DFT results

| formula | space group | functional | energy of formation [eV/atom] | observed |
|---|---|---|---|---|
| rock-salt TiC | Fm-3m | r2SCAN meta-GGA | -0.98 | formation enthalpy = -184.5 kJ/mol, or -0.9561 eV/atom (298 K) |
| GaHf5Sb3 | P63/mcm | r2SCAN meta-GGA | -0.62 | - |
| Ti7Zn16PbO32 | C2/m | r2SCANh | -2.24 | - |
| SrCa3La2Sb2O12 | P1 | HSE06 hybrid DFT | -2.73 | - |